| Crystal | System | Method | Remark | Result |
|---|---|---|---|---|
| copper at the coherent interface between Rh(111) and Ru(0001) | area per solute 0.75 nm², surface cell ratio 1:1, relative rotation 0°, residual Ru strain -0.6% / -0.6% | RPBE | the same calculation in r2SCAN missed its lab check; an idealized interface, with no sites tried inside the Ru; the conductor would break within itself first | ΔW_sep per solute atom (Rice-Wang), solute on the Ru fracture surface, negative for embrittlement 0.03 eV |
| bare Ge(100), with buckled dimers (p(2×2)) | surface Ge atom (bonded to 3 Ge, and to C of the adsorbate; 0.6 Å below the adsorbate-free surface's top heavy atom; one of 2 alike) beside intact adsorbed Ru(EtCp)2, coverage 0.78 per nm² | r²SCAN+rVV10 | partly dissociated, with a bond stretched by over 18% | shortest Ge–Ge bond 2.43 Å; maximum Ge–Ge bond length 2.59 Å; Ge–C bond length to the adsorbate 2.34 Å |